Simulation summary

According to B3LYP-D4/C-PCM with no outer waters, aqueous [La(HO2)(OH)(H2O)6]⁺ (distorted capped square antiprismatic, singlet, ligand bound by 1 O and 1 OH, protonated at coordinated O; ligand, in any protonation state: peroxide) has an O-H bond distance (most positive H) of 0.970 Å, a ZPE correction of 441.3 kJ/mol and a co-ordination number of the lanthanum centre of 9.
At the B3LYP-D4/C-PCM with no outer waters level, [Hf(C10H12N2O8)(H2O)2]⁰(aq) (dodecahedral, singlet, ligand bound by 2 amine N and 4 carboxyl O; ligand, in any protonation state: ethylenediaminetetraacetate) shows an O-H bond distance (most positive H) of 0.972 Å, a ZPE correction of 758.1 kJ/mol and a co-ordination number of the hafnium centre of 8.
At the B3LYP-D4/C-PCM with no outer waters level, the aqueous [VO2(C2H4NO2)(OH)]⁻ ion (distorted trigonal bipyramidal, singlet, ligand bound by 1 amine N and 1 carboxyl O; ligand, in any protonation state: glycinate) shows an O-H bond distance (most positive H) of 0.970 Å, a ZPE correction of 237.0 kJ/mol and a co-ordination number of the vanadium centre of 5.
According to B3LYP-D4/C-PCM with no outer waters, [GeF3(OH)3]2- in aqueous media (singlet octahedral complex) has an O-H bond distance (most positive H) of 0.968 Å, a ZPE correction of 120.3 kJ/mol and a co-ordination number of the germanium centre of 6.
According to B3LYP-D4/C-PCM with no outer waters, [MoO2(C4H3O5)(OH)]2- in aqueous media (distorted octahedral, singlet, ligand bound by 1 alcohol O and 2 carboxyl O; ligand, in any protonation state: L-malate) has an O-H bond distance (most positive H) of 0.972 Å, a ZPE correction of 250.4 kJ/mol and a co-ordination number of the molybdenum centre of 6.
At the B3LYP-D4/C-PCM with no outer waters level, the aqueous species Mn(C5H7O2)(H2O)4⁺ (octahedral, sextet, ligand bound by 2 carbonyl O; ligand, in any protonation state: acetylacetonate) shows an O-H bond distance (most positive H) of 0.971 Å, a ZPE correction of 540.8 kJ/mol and a co-ordination number of the manganese centre of 6.
According to B3LYP-D4/C-PCM with no outer waters, aqueous [Fe(C6H5O3)(H2O)4]²⁺ (octahedral, sextet, ligand bound by 1 carbonyl O and 1 phenolic O; ligand, in any protonation state: maltolate) has an O-H bond distance (most positive H) of 0.973 Å, a ZPE correction of 526.8 kJ/mol and a co-ordination number of the iron centre of 6.
According to B3LYP-D4/C-PCM with no outer waters, aqueous [Hf(NH2O)(OH)3(H2O)2] (distorted pentagonal bipyramidal, singlet, ligand bound by 1 O on N and 1 amine N; ligand, in any protonation state: hydroxylamine) has an O-H bond distance (most positive H) of 0.971 Å, a ZPE correction of 304.4 kJ/mol and a co-ordination number of the hafnium centre of 7.
At the B3LYP-D4/C-PCM with no outer waters level, the aqueous [Zr(HPO4)(OH)3(H2O)2]⁻ ion (distorted octahedral, singlet, ligand bound by 1 phosphoryl O, protonated at phosphoryl O; ligand, in any protonation state: phosphate) shows an O-H bond distance (most positive H) of 0.972 Å, a ZPE correction of 295.1 kJ/mol and a co-ordination number of the zirconium centre of 6.
At the B3LYP-D4/C-PCM with no outer waters level, the aqueous species Cu(C3H6NO2)(H2O)4⁺ (octahedral, doublet, ligand bound by 1 amine N and 1 carboxyl O; ligand, in any protonation state: L-alaninate) shows an O-H bond distance (most positive H) of 0.972 Å, a ZPE correction of 509.9 kJ/mol and a co-ordination number of the copper centre of 6.
At the B3LYP-D4/C-PCM with no outer waters level, the aqueous [Ge(OH)3]⁻ ion (singlet trigonal-pyramidal species) shows an O-H bond distance (most positive H) of 0.969 Å, a ZPE correction of 98.7 kJ/mol, a harmonic νs(Ge–L) of 517 1/cm and a co-ordination number of the germanium centre of 3.
At the B3LYP-D4/C-PCM with no outer waters level, the aqueous [SnF5(H2O)]⁻ ion (singlet octahedral complex) shows an O-H bond distance (most positive H) of 0.975 Å, a ZPE correction of 89.4 kJ/mol and a co-ordination number of the tin centre of 6.
According to B3LYP-D4/C-PCM with no outer waters, the aqueous [Co(N2H4)(H2O)5]²⁺ ion (octahedral, quartet, ligand bound by 1 amine N; ligand, in any protonation state: hydrazine) has an O-H bond distance (most positive H) of 0.971 Å, a ZPE correction of 470.7 kJ/mol and a co-ordination number of the cobalt centre of 6.
According to B3LYP-D4/C-PCM with no outer waters, H4P2O7 dissolved in water (singlet, closed by a hydrogen bond from an acidic OH to another of its oxygens, protonated at phosphoryl O ×4; ligand, in any protonation state: pyrophosphate) has an O-H bond distance (most positive H) of 0.976 Å and a ZPE correction of 192.0 kJ/mol.
According to B3LYP-D4/C-PCM with no outer waters, the aqueous [SbCl4(H2O)]⁻ ion (distorted square-pyramidal geometry, singlet state) has an O-H bond distance (most positive H) of 0.971 Å, a ZPE correction of 70.0 kJ/mol and a co-ordination number of the antimony centre of 5.
According to B3LYP-D4/C-PCM with no outer waters, aqueous [Cu(C6H4N3)(H2O)4]⁺ (square pyramidal, doublet, ligand bound by 1 ring N; ligand, in any protonation state: benzotriazole) has an O-H bond distance (most positive H) of 0.972 Å, a ZPE correction of 512.9 kJ/mol and a co-ordination number of the copper centre of 5.
According to B3LYP-D4/C-PCM with no outer waters, the aqueous [Co(NH3)2(H2O)4]²⁺ ion (octahedral, spin multiplicity 4) has an O-H bond distance (most positive H) of 0.971 Å, a ZPE correction of 456.5 kJ/mol and a co-ordination number of the cobalt centre of 6.
At the B3LYP-D4/C-PCM with no outer waters level, aqueous [CoF3(H2O)2]⁻ (trigonal bipyramidal, quartet) shows an O-H bond distance (most positive H) of 0.971 Å, a ZPE correction of 136.6 kJ/mol and a co-ordination number of the cobalt centre of 5.
According to B3LYP-D4/C-PCM with no outer waters, the aqueous species Bi(C6H4O2)(H2O)3⁺ (roughly square pyramidal, singlet, ligand bound by 2 phenolic O; ligand, in any protonation state: catecholate) has an O-H bond distance (most positive H) of 0.973 Å, a ZPE correction of 415.0 kJ/mol and a co-ordination number of the bismuth centre of 5.
According to B3LYP-D4/C-PCM with no outer waters, [Zn(C3H5NO2S)(H2O)2]⁰(aq) (distorted trigonal bipyramidal, singlet, ligand bound by 1 amine N, 1 carboxyl O and 1 thiol S; ligand, in any protonation state: L-cysteinate) has an O-H bond distance (most positive H) of 0.971 Å, a ZPE correction of 361.5 kJ/mol and a co-ordination number of the zinc centre of 5.
At the B3LYP-D4/C-PCM with no outer waters level, the aqueous [MnF4(H2O)2]⁻ ion (six-coordinate octahedral, quintet spin state) shows an O-H bond distance (most positive H) of 0.971 Å, a ZPE correction of 144.2 kJ/mol and a co-ordination number of the manganese centre of 6.
According to B3LYP-D4/C-PCM with no outer waters, aqueous [PdCl(OH)(H2O)2] (square planar, singlet) has an O-H bond distance (most positive H) of 0.973 Å, a ZPE correction of 168.7 kJ/mol and a co-ordination number of the palladium centre of 4.
At the B3LYP-D4/C-PCM with no outer waters level, [Co(C2H3O2)(OH)(H2O)4]⁰(aq) (octahedral, quartet, ligand bound by 1 carboxyl O; ligand, in any protonation state: acetate) shows an O-H bond distance (most positive H) of 0.971 Å, a ZPE correction of 418.9 kJ/mol and a co-ordination number of the cobalt centre of 6.
At the B3LYP-D4/C-PCM with no outer waters level, the aqueous species Co(NO3)(H2O)5⁺ (octahedral, quartet, ligand bound by 1 O; ligand, in any protonation state: nitrate) shows an O-H bond distance (most positive H) of 0.971 Å, a ZPE correction of 364.2 kJ/mol and a co-ordination number of the cobalt centre of 6.